Calculated properties

Formula & Symmetry & System & Theory & Remark & Result \\
\hline
MgZr2O5 & Cmcm & -1.5% biaxial strain in the (001) plane & MACE-MPA-0 (machine-learned potential) & - & total energy per atom referenced to zero strain 5.730 meV atom⁻¹; avg. in-plane stress (+ = tension) -4.447 GPa \\
Mo2Sn2S7Se & P3m1 & - & PBE+D3(BJ) & - & DOS within ~0.4 eV of EF 0.188 states/eV per atom \\
PbGeSeS₃ & P1, No. 1 & - & PBEsol & doubtful & effective mass of electrons 0.20 m_e \\
GeSi₂O₆ & C2, No. 5 & under uniaxial strain of -0.8% in the [001] direction & PBEsol & - & cell volume per atom 13.0 Å³/atom \\
HgCdSTe & P3m1 & +1.5% uniaxial strain along [11-20] & PET-OMAD-S (machine-learned potential) & - & lowest optical phonon frequency at Γ (imaginary shown as negative) 20.40 1/cm \\
MnFeNi6 & Fm-3m & - & PET-OMat-S (machine-learned potential) & without LO-TO splitting & highest phonon wavenumber at q = 0 (without LO–TO splitting) 298 1/cm \\
Ag₃Cu₃Sn₂ intermetallic & Pm, No. 6 & - & PBE & - & DOS within ~0.2 eV of EF 0.290 states/eV per atom \\
ZrSSe & P-3m1, No. 164 & constrained to the SnSSe lattice & LDA & - & theoretical direct band gap 1.000 eV \\
KGeI3 & R3m & - & PBEsol & - & orientationally averaged effective hole mass (harmonic average) 0.062 m_e \\
Ti₄Co₅Pt intermetallic & P4/mmm, No. 123 & - & PBE & - & DOS within ~0.2 eV of EF 0.961 states/eV per atom \\
ordered PbS₀.₅Te₀.₅ & R-3m, No. 166 & biaxial ε∥ = +1%, (11-20) plane & PBEsol & - & total energy per atom referenced to zero strain 1.672 meV atom⁻¹; avg. in-plane stress (+ = tension) 0.922 GPa \\
ordered LuIn₁.₅Al₁.₅ & Pmm2, No. 25 & - & PET-OMAD-S (machine-learned potential) & without LO-TO splitting & highest phonon wavenumber at q = 0 (without LO–TO splitting) 238 1/cm \\
MgZnHfSe4 & C2/m & - & SevenNet-0 (machine-learned potential) & - & modulus of rigidity (Hill average) 12.51 GPa; E_Hill 33.40 GPa \\
NiPdGeSi & Pm, No. 6 & - & MACE-MPA-0 (machine-learned potential) & - & cell volume per atom 14.2 Å³/atom \\
Sn₃Si₄Ge₇ & R3m, No. 160 & - & LDA & doubtful: it includes the strain energy of another functional's geometry & formation energy 0.08 eV atom⁻¹ \\
AgIn intermetallic & Pm-3m, No. 221 & - & MACE-MPA-0 (machine-learned potential) & - & stiffness matrix element C11 44.81 GPa; stiffness matrix element C12 50.60 GPa; stiffness matrix element C44 8.54 GPa \\
ordered InP₀.₈₇₅As₀.₁₂₅ & Fmm2, No. 42 & - & PBEsol & - & cell length a 8.354 Å; b-axis length 16.70 Å; c-axis lattice parameter 11.81 Å; density 4.877 g/cm³; avg. NN distance rNN 2.550 Å; shortest bond length from In to its first coordination sphere 2.544 Å \\
GaAgSeS & I2₁2₁2₁, No. 24 & biaxial ε∥ = -2%, (001) plane & r2SCAN & - & orientationally averaged effective hole mass (harmonic average) 0.414 m_e; total energy per atom referenced to zero strain 3.570 meV atom⁻¹; avg. in-plane stress (+ = tension) -1.211 GPa \\
CdGeCl₆ & - & sheet & PBE+D3 & - & electron affinity 5.20 eV \\
titanium tantalum vanadium carbide (Ti₄Ta₃VC₈) & C2/m, No. 12 & under uniaxial strain of +2.4% in the [001] direction & r2SCAN & doubtful: the average over energy may be far from the value at the Fermi level itself, and can even change the other way & DOS within ~0.4 eV of EF 0.337 states/eV per atom \\
indium gallium aluminum nitride (InGaAlN₃) & Cm, No. 8 & - & PBE & - & shortest bond length from Al to its first coordination sphere 1.895 Å; distance from Al to its farthest first-shell neighbor 1.953 Å \\
cobalt tungsten phosphide (CoWP) & Pnma, No. 62 & (001)-plane biaxial strain: +2.4%, cell clamped out of plane & PBE & - & avg. NN distance rNN 2.277 Å; shortest bond length from Co to its first coordination sphere 2.222 Å; distance from Co to its farthest first-shell neighbor 2.380 Å \\
Al₄TeSeS₂ & P3m1, No. 156 & - & PBE+D3(BJ) & - & effective mass of electrons 0.47 m_e \\
CaCdZn₁₀ intermetallic & P6/mmm, No. 191 & - & PBE & - & cell volume per atom 17.7 Å³/atom \\